Simulation summary

Task: estimate the DFT (r2SCAN) result for orthorhombic potassium niobium oxide KNb13O33 (space group Pmmm, #47).
Answer: enthalpy of formation -2.9 eV/atom

Task: estimate the DFT (r2SCAN) result for rhombohedral cesium hafnium zirconium nitride CsHf8Zr4N16 (space group R-3m, #166).
Answer: enthalpy of formation -1.7 eV/atom

Task: estimate the r²SCAN+rVV10 result for rhombohedral bismuth telluride (space group R-3m, #166).
Answer: enthalpy of formation -0.2 eV/atom
Experimentally, it has a formation enthalpy of -77.4 kJ/mol, or -0.16 eV/atom (298 K).

Q: What does DFT (r2SCAN) give for orthorhombic magnesium zirconium nitride Mg2Zr6N9 (space group Cmcm, #63)?
A: The enthalpy of formation is -1.7 eV/atom.

Q: What does DFT (r2SCAN) give for ZrRuPo (space group F-43m)?
A: The enthalpy of formation is -0.5 eV/atom.

Task: estimate the DFT (r2SCAN) result for monoclinic B4C5Ta6 (space group C2/m, #12) (NM calculation).
Answer: enthalpy of formation -0.5 eV/atom

Task: estimate the r²SCAN+rVV10 result for rhombohedral Se9Ta7Te4 (space group R3, #146).
Answer: enthalpy of formation -0.8 eV/atom

Q: What does r²SCAN+rVV10 give for rhombohedral C9F2KNb2Sc4Zr4 (space group R-3m, #166)?
A: The enthalpy of formation is -1.2 eV/atom.

Q: What does r²SCAN+rVV10 give for trigonal AlCNSi (space group P3m1, #156)?
A: The enthalpy of formation is -0.5 eV/atom.

Q: What does DFT (r2SCAN) give for monoclinic scandium nickel silicide Sc3NiSi3 (space group C2/m, #12)?
A: The enthalpy of formation is -0.9 eV/atom.

Task: estimate the DFT (r2SCAN) result for rhombohedral C16Mg7O48OsZn8 (space group R-3, #148).
Answer: enthalpy of formation -1.8 eV/atom

Task: estimate the DFT (r2SCAN) result for Pt6Pb2Si (space group P-62m).
Answer: enthalpy of formation -0.2 eV/atom

Q: What does DFT (r2SCAN) give for Ra3Ta4O12 (space group Im-3m)?
A: The enthalpy of formation is -3.1 eV/atom.

Q: What does DFT (r2SCAN) give for cubic nickel cobalt rhodium oxide NiCoRh4O8 (space group F-43m, #216)?
A: The enthalpy of formation is -1.0 eV/atom.

Task: estimate the hybrid DFT (HSE06) result for orthorhombic GeNi4O6 (space group Pmma, #51).
Answer: enthalpy of formation -1.5 eV/atom

Task: estimate the DFT (r2SCAN) result for tetragonal beryllium silicon nitride (space group P-4m2, #115).
Answer: enthalpy of formation -1.4 eV/atom

Task: estimate the DFT (r2SCAN) result for tetragonal Ni3Pt2Be4 intermetallic (space group I4/mmm, #139).
Answer: enthalpy of formation -0.5 eV/atom

Q: What does r²SCAN+rVV10 give for rhombohedral BLaN2 (space group R-3c, #167)?
A: The enthalpy of formation is -1.6 eV/atom.

Q: What does DFT (r2SCAN) give for triclinic CuN16Na15O16Si16 (space group P1, #1) (NM calculation)?
A: The enthalpy of formation is -1.9 eV/atom.

Q: What does DFT (r2SCAN) give for SrPoO3 (space group P212121)?
A: The enthalpy of formation is -2.0 eV/atom.

Q: What does DFT (r2SCAN) give for triclinic vanadium tungsten oxide VW8O25 (space group P-1, #2)?
A: The enthalpy of formation is -2.3 eV/atom.

Task: estimate the DFT (r2SCAN) result for NaSrPd4Si4 (space group P4/mmm).
Answer: enthalpy of formation -0.6 eV/atom

Task: estimate the r²SCAN+rVV10 result for rhombohedral Sr2IrBe intermetallic (space group R3m, #160).
Answer: enthalpy of formation -0.3 eV/atom

Q: What does DFT (r2SCAN) give for rhombohedral tantalum hemicarbide (space group R-3m, #166)?
A: The enthalpy of formation is -0.5 eV/atom.
Experimentally, Ta2C (P-3m1) has a formation enthalpy of -51 kcal/mol (298 K).

Q: What does DFT (r2SCAN) give for orthorhombic Ba3CaU4Pt8 intermetallic (space group Cmm2, #35)?
A: The enthalpy of formation is -0.8 eV/atom.

Task: estimate the DFT (r2SCAN) result for monoclinic AlB4SiTa4 (space group P2/c, #13).
Answer: enthalpy of formation -0.7 eV/atom

Q: What does DFT (r2SCAN) give for SrBiO2I (space group Cmcm)?
A: The enthalpy of formation is -2.0 eV/atom.

Q: What does DFT (r2SCAN) give for monoclinic rubidium hafnium nitride RbHf6N8 (space group P2/m, #10)?
A: The enthalpy of formation is -1.7 eV/atom.

Q: What does r²SCAN+rVV10 give for Pb8Bi9Te9 (space group Amm2) (no spin)?
A: The enthalpy of formation is -0.3 eV/atom.

Q: What does r²SCAN+rVV10 give for SrCaSi (space group P4/nmm)?
A: The enthalpy of formation is -0.5 eV/atom.

Q: What does DFT (r2SCAN) give for trigonal lithium yttrium iridium oxide LiY7Ir16O48 (space group P31m, #157)?
A: The enthalpy of formation is -1.6 eV/atom.

Task: estimate the DFT (r2SCAN) result for Hf2Ti6N7 (space group Fm-3m).
Answer: enthalpy of formation -1.8 eV/atom